Calculations on Pb substituting for Ag in YAgAl4Ge2 in R-3m (1 in 4) with EV93 yield a density of states within about 0.4 eV of the Fermi energy of 0.336 states/eV per atom. With r²SCAN, we obtain for Ni(111) (10.0 Å thick film) a density of states within about 0.2 eV of the Fermi energy of 1.055 states/eV per atom, a spin polarisation of the electronic states near the Fermi level of -72.52 % and a largest atomic spin magnetic moment of 0.771 Bohr magnetons. Calculations on the point defect Bi(Ca) in BaCaGe in Pnma, No. 62 (site fraction 1/8) with DFT-LDA yield a calculated E_gap (HOMO-LUMO) of 0.000 eV. With SCAN, we obtain for a neutral H interstitial in BaIrRhB2 in I-4m2 (25-atom cell) a density of states within about 0.4 eV of the Fermi energy of 0.264 states/eV per atom. Calculations on MnAu2Sn6 in Immm, No. 71 with GGA-PBEsol yield a bulk modulus of 69 GPa. With r²SCAN, we obtain for Ti4Co7Ge6 in Im-3m a density of states within about 0.4 eV of the Fermi energy of 0.727 states/eV per atom. Calculations on InAl2P2As(100) in I-4m2, No. 119 (4.0 Å thick film) with BEEF-vdW yield an electron affinity χ of 3.66 eV. With GFN1-xTB (tight binding), we obtain for W2TiMoS8 in Pmm2, No. 25 (remark: doubtful: it relaxed to a cell whose proportions differ from the given one's by over 8%) a density of states within about 0.4 eV of the Fermi energy of 0.359 states/eV per atom.